## La2Ta2C3 (space group C2/m)
r2SCAN results
crystal density: 9.00 g/cm^3
energy relative to competing phases: 80 meV/atom
cohesion energy: 7.07 eV atom⁻¹
DOS at the Fermi level: 0.44 per eV per atom

## CaGaSbO (space group R3m)
r2SCAN+rVV10 results
crystal density: 4.81 g/cm^3
cohesion energy: 4.34 eV atom⁻¹

## hexagonal PbH6C2P2O6 (space group #173)
r2SCAN+rVV10 results
crystal density: 3.05 g/cm^3
energy relative to competing phases: 196 meV/atom
cohesion energy: 4.43 eV atom⁻¹

## trigonal Ta2AuN (space group #164)
r2SCAN results
crystal density: 16.34 g/cm^3
energy relative to competing phases: 143 meV/atom
cohesion energy: 6.66 eV atom⁻¹
DOS at the Fermi level: 0.35 per eV per atom